Crystal; Symmetry; Case; Method; Remark; Result
BiSbTe3; P2/m; interstitial B, an ordered alloy; r2SCAN+rVV10 with HSE06 band edges; "an unsure finite-size correction; a lower state may be missing; this method missed its lab check on levels"; "ZPL of the conduction-band-to-defect transition (initial charge state +3) 0.32 eV; reorganisation energy λ for electron capture by a centre of charge +3 0.24 eV; ⟨ħω⟩ (e⁻ capture, initial q = +3) 12 meV; Huang–Rhys factor S (lower bound, electron capture, q = +3) 20.4; classical energy barrier to non-radiative electron capture by the defect in charge state +3 0.01 eV"
hafnium oxide; #29; O–O defect pair (O_i–O_i), charge +2, at a 3-fold site of O, C1 symmetry, local vibrational mode: the 3rd highest of 3, mainly a stretch of O-O; r²SCAN; its lab check passed, but had no case like this; "mode frequency (harmonic) 862 cm^-1; harmonic wavenumber with ¹⁸O in place of ¹⁶O at one nearby O and at the O with the shortest nearest-neighbour distance among the defect's 3 839 cm^-1; ω_harm (¹⁶O → ¹⁸O at an O 1.48 Å from the defect O) 840 cm^-1"
chlorine-modified α-MoO3(010) (1.5 O/nm² of the bare surface replaced, each by 2 Cl); -; reaction O(surface) + 2 HCl(g) → 2 Cl(surface) + H2O(g), 1.29 nm² cell; HSE06//r2SCAN+rVV10; "not checked against measurements; a rebuilt layer, which a real surface needn't reach; the slab may be too thin"; "mean reaction energy between zero coverage and this coverage 0.65 eV; average reaction energy from 0.8 per nm² to this coverage 0.38 eV"
α-cristobalite SiO2(101) with 4.9 single silanols per nm²; -; "band of the O-H stretch of hydrogen-bonded OH bonded to Si (the highest in wavenumber of 3 such; one mode per cell) at the reacting site after the step O-H* + Si(nPr)(OMe)3 → O-Si(OMe)3* + C3H8, 1.6 nm² cell"; GGA-PBEsol; the product may have lower forms; mean length of the bonds involved in the stretch 0.991 Å